Q: What does r²SCAN give for the La-Co-Ga-Sn compound La3CoGa3Sn2 (space group P-62m, No. 189)?
A: The tin 5p density of states at the Fermi energy per eV per tin atom is 0.21.

Q: What does r2SCAN+U give for the strontium copper cobalt fluoride SrCuCoF6 (space group C2, No. 5)?
A: The elastic stiffness C11 is 103 GPa, the elastic stiffness C12 is 52.7 GPa, the elastic stiffness C13 is 57.5 GPa, the elastic stiffness C22 is 113 GPa, the elastic stiffness C23 is 55.2 GPa and the elastic stiffness C33 is 81.4 GPa.

Task: estimate the r2SCAN+rVV10 result for the potassium titanium sulfide K3TiS3 (space group C2/m, No. 12).
Answer: calculated energy band gap 0.73 eV

Task: estimate the r2SCAN+U result for laihunite (Fe3Si2O8).
Answer: B/G ratio 1.92, longitudinal wave velocity 7.38 km/s, transverse acoustic velocity 4.09 km/s, average acoustic velocity 4.56 km/s, θ_D 610 K and minimum lattice thermal conductivity 1.7 W/m·K

Task: estimate the HSE06 result for Sr2ScO3Br (space group P4/nmm, No. 129).
Answer: calculated minimum direct band gap 5.77 eV and calculated band gap in the presence of spin-orbit coupling 5.54 eV

Q: What does r2SCAN+rVV10 give for Li2GeBr4 (space group Fdd2, No. 43)?
A: The principal component of the electric field gradient at the lithium site is 0.037 ×10²¹ V/m², the EFG asymmetry parameter η at the Li site is 0.16, the Li quadrupolar coupling constant C_Q (absolute value) is 0.035 MHz, the highest nuclear quadrupole resonance frequency of lithium is 0.018 MHz, the principal component of the electric field gradient at the germanium site is 0.53 ×10²¹ V/m² and the EFG asymmetry parameter η at the Ge site is 0.72.

Task: estimate the r²SCAN result for Sm2Te4O11 (space group C2/c).
Answer: effective hole mass along a direction tilted 4° from the normal to the a–b plane 1.1 m₀, hole effective mass along the b axis 3.4 m₀ and hole effective mass at 4° from the a axis 5.2 m₀

Q: What does r²SCAN give for HfIrAl2 (space group Cmcm)?
A: The reflectance at a wavelength of 450 nm is 47 %, the reflectance at a wavelength of 550 nm is 53 %, the reflectance at a wavelength of 633 nm is 55 % and the reflectance at a wavelength of 650 nm is 56 %.

Q: What does r²SCAN give for Zr2AgAl (space group P4/mmm)?
A: The G-modulus is 39.2 GPa, the E-modulus is 105 GPa, the Poisson's coefficient ν is 0.34, the density ρ is 6.80 g cm⁻³, the hydrostatic bulk modulus is 109 GPa and the A^U is 2.6.

Q: What does r2SCAN+rVV10 give for C15H15Br2Cu2N3O3 (space group P-1, No. 2)?
A: The elastic stiffness C24 is 1.1 GPa, the elastic stiffness C25 is -0.8 GPa, the elastic stiffness C26 is -4.3 GPa, the elastic stiffness C34 is 5.8 GPa, the elastic stiffness C35 is -1.6 GPa and the elastic stiffness C36 is -1.6 GPa.

Q: What does r²SCAN give for the Mg-Zn-Al compound Mg2ZnAl (space group Cm, No. 8)?
A: The L* (CIELAB colour) is 95, the a* coordinate in CIELAB color space is 0.00, the b* value is 0.00 and the C* value in CIELAB color space is 0.00.

Task: estimate the r²SCAN result for the Nb-Ir-Al compound Nb6Ir7Al16 (space group Fm-3m, No. 225) (remark: metallic, and in good metals electrons carry most of the heat).
Answer: B/G ratio 1.89, longitudinal wave velocity 6.06 km/s, transverse acoustic velocity 3.37 km/s, average acoustic velocity 3.76 km/s, θ_D 452 K and minimum lattice thermal conductivity 1.2 W/m·K